Simulation summary

Crystal & Symmetry & Case & Theory & Remark & Result \\
\hline
clean (110) surface of tungsten & - & (cyclopentadienyl)trimethoxohafnium adsorbed on a full inhibitor layer of bis(dimethylamino)dimethylsilane (bound by SiMe2(NMe2)2 → SiC4H12N* + C2H6N*; 1.3 per nm²), less one molecule per cell,, 1.48 nm² supercell & transition-state theory on r2SCAN+rVV10 & not checked against measurements; with estimated vibrations & activation energy for molecular desorption from the Arrhenius equation at 250 °C 2.99 eV; log10 of the pre-exponential factor for molecular desorption in s⁻¹ at 250 °C 24.4; common logarithm of k_des in s⁻¹ for the molecularly adsorbed species leaving intact at 150 °C -11.3; common logarithm of k_des in s⁻¹ for the molecularly adsorbed species leaving intact at 250 °C -4.5; common logarithm of k_des in s⁻¹ for the molecularly adsorbed species leaving intact at 350 °C 0.1 \\
bare RuAl(110) surface & - & O atom (bonded to 2 Al and 2 Ru of the surface; one of 2 alike) of reacted O2 (split into 2 × O (on Al and Ru)), coverage 1.00 × 10¹⁴ cm⁻² & r2SCAN on r2SCAN+rVV10 geometries & other products may be lower & ground-state partial charge on O from Bader analysis -1.44 e; atoms-in-molecules (AIM) charge on O with the core vacancy present and its charge counted -0.93 e; Bader electrons gained by the adsorbate upon core-hole creation (overestimates the charge transfer) 0.50 \\
amorphous In-Ga-Zn oxide (In:Ga:Zn = 3:2:1) & - & In atom (bonded to 5 O and 1 H; to 6 O without the defect; 2.29 Å from the defect) at an O vacancy holding one H (charge -1; as H on metal; the missing O was bonded to 3 In and 1 Ga; nearest metals Ga at 2.0 Å, In at 2.3 Å, In at 2.3 Å, In at 2.8 Å and Zn at 3.5 Å) & HSE06 on r2SCAN geometries & such values missed their lab check, which had only other elements; a learned potential made the glass; it may ionize in a larger cell; metals trap two of the electrons, and in HSE06 such forms are almost never as stable as charge +1; includes a lasting rearrangement of the glass & C_Q (e²qQ/h) of ¹¹⁵In 200 MHz \\
chlorine interstitial defect in amorphous In-Ga-Zn oxide of metal composition In:Ga:Zn = 3:1:1 & - & charge -1, as a chloride ion, with Cl bonded to In at 2.66 Å, In at 2.77 Å & r²SCAN & a learned potential made the glass & wavenumber of the highest harmonic normal mode of the defect in a frozen host 210 cm-1; Bader charge of that Cl -0.69 e \\
low-quartz SiO2 (0001) surface covered with geminal silanols at 9.7 OH groups per nm² & - & etch step (*O)Si(OH)3 + H2O(g) + H2O(g) → *OH + H2O(g) + Si(OH)4(g) (H2O breaking the last Si-O back bond, with a second H2O as the proton's relay; once the site has reacted with 1 H2O), 1.44 nm² surface cell & RPBE//r2SCAN+rVV10 & r2SCAN+rVV10 missed its lab check on barriers; a better way to the gas may need less; a higher saddle may lie on the way & overall E_a (max. rise from any state to a later one, incl. desorption) 2.77 eV \\
hexagonal TaN & P-6m2, No. 187 & WC structure, under uniaxial tensile stress along [0001] & r²SCAN & - & volumetric strain at a tensile strain of 15% 11.4 % \\
β-Si3N4 & - & As_{N} defect, charge -3, spin 1/2, on the N site with 3 Si at a mean 1.74 Å, about C1 symmetry, nucleus: Si with 3 N at 1.80 to 1.98 Å and 1 As at 2.28 Å, 2.28 Å from the atom with the most spin & HSE & this charge is never the stable one; the isotropic part lacks core polarization & weakest principal silicon-29 hyperfine coupling -141 MHz; ²⁹Si hyperfine parameter A_2 (principal values ordered by magnitude) -146 MHz; largest-magnitude principal component of A(²⁹Si) -183 MHz \\
gaseous CH2ClBr & - & name: bromochloromethane & B2GP-PLYP-D3(BJ)//ωB97X-D3(BJ) & not checked against measurements; not a one-electron transition, so may not be a spectrum's first strong band & vertical photodetachment energy of the anion (loosely associated fragments) 3.59 eV \\
Pca2₁ HfO2 with 6.25% Fe on cation sites, compensated by vacancies on 1.56% of O sites & - & 0 GPa, Hf30Fe2O63 quasirandom supercell, single configuration, single domain, 1-axis on the long axis, 3-axis on the polarization vector as defined from cubic fluorite & r²SCAN & not checked against measurements & piezoelectric tensor component e33 -1.56 C m⁻²; piezoelectric tensor component e31 -2.45 C m⁻²; piezoelectric tensor component e32 -1.76 C m⁻²; piezoelectric tensor component e15 -0.38 C m⁻²; piezoelectric tensor component e24 0.56 C m⁻² \\
low-density amorphous structure of InGaZnO4 at 5.53 grams per cubic centimetre & - & O atom (bonded to 1 In, 1 Ga and 2 Zn; 3.11 Å from the defect) at interstitial H (charge -1; as a hydroxyl; nearest metals Zn at 2.3 Å, Zn at 2.4 Å, Ga at 3.0 Å, In at 3.0 Å and Zn at 3.0 Å) & HSE06 on r2SCAN geometries & such values missed their lab check; a learned potential made the glass; metals trap two of the electrons, and in HSE06 such forms are almost never as stable as charge +1; includes a lasting rearrangement of the glass & ¹⁷O quadrupolar coupling constant C_Q 2.39 MHz \\
hydroxylated alpha-phase Al2O3 (0001) with 15.3 × 10¹⁴ bridging OH groups per cm² & - & C atom (in C10H14IrO4; bonded to O and 2 C; C-O 1.25 Å, C-C 1.42 to 1.51 Å; one of 2 alike) of the adsorbed product of the step O-H* + Ir(acac)3 → O-Ir(acac)2* + Hacac, coverage 0.73 × 10¹⁴ cm⁻² & r2SCAN on r2SCAN+rVV10 geometries & the product may have lower forms & ground-state partial charge on C from Bader analysis 0.88 e; atoms-in-molecules (AIM) charge on C with the core vacancy present and its charge counted -0.30 e; Bader electrons gained by the adsorbate upon core-hole creation (overestimates the charge transfer) 0.20; spread of the C 1s initial-state shifts across like atoms (highest minus lowest) 0.18 eV \\
the reaction N(CH3)2* → CH3NCH2* + H* on Mo(111) & - & - & harmonic transition-state theory on rev-vdW-DF2 & this method missed its lab check on barriers & log10 k_f(200 °C) in s⁻¹ 7.2; log10 k_f(300 °C) in s⁻¹ 8.2; log10 k_f(400 °C) in s⁻¹ 8.8; log10 of the reverse rate constant in s⁻¹ at 300 °C, per site at unit coverages 4.6 \\
H2S on a Si0.5Ge0.5(100) slab with Si-bound OH and Ge-bound H on each dimer, on alternating sides of the row & - & non-dissociative adsorption, θ = 0.82 nm⁻² & r2SCAN+rVV10 & not checked against measurements; one random arrangement of the alloy & E_ads (negative for stable adsorption) -0.44 eV \\
polar orthorhombic (Pca21) Hf0.5Zr0.5O2 with Ce on 6.25% of the cation sites & - & (001) film at +2% biaxial strain, one quasi-random Hf15Zr15Ce2O64 cell, uniform polarization reversal with the polar and spacer layers swapping roles & GGA-PBEsol & the same calculation in r2SCAN+rVV10 missed its lab check; real films switch at far lower fields & intrinsic switching field from the maximum slope of the energy path, forward 22.2 MV/cm; homogeneous-switching coercive field from the path's steepest slope, backward 24.5 MV/cm \\
cubic Al2La & Fd-3m, No. 227 & no deviation from stoichiometry & PBEsol + transition-state theory with r2SCAN vibrations & the same calculation in r2SCAN missed its lab check on diffusion in compounds; a lower path may exist & Arrhenius activation energy of the mass-transport diffusion coefficient of complete formula units (not a tracer coefficient) at 300 °C 2.22 eV; log10 of the mass-transport (not tracer) diffusion coefficient of whole formula units in cm²/s at 100 °C -33.0; log10 of the mass-transport (not tracer) diffusion coefficient of whole formula units in cm²/s at 300 °C -22.3; log10 of the mass-transport (not tracer) diffusion coefficient of whole formula units in cm²/s at 400 °C -19.5 \\
tetragonal Pt5AgSi & P4/mmm, No. 123 & cell and coordinates from the r²SCAN meta-GGA & LAK + Boltzmann transport with a constant relaxation time & the same calculation in r2SCAN missed its lab check on Hall coefficients for a constant mean free path; the mean Hall coefficient's sign depends on the scattering that is assumed; may not be converged & initial slope dρ_H/dB of the ordinary Hall resistivity for B ∥ a at 295 K (negative if electron-like) -0.702 ×10⁻¹⁰ m³/C; normal Hall coefficient at 295 K in a weak magnetic field parallel to c (negative for n-type conduction) -1.46 ×10⁻¹⁰ m³/C; directionally averaged low-field Hall coefficient R_0 at T = 295 K -0.956 ×10⁻¹⁰ m³/C \\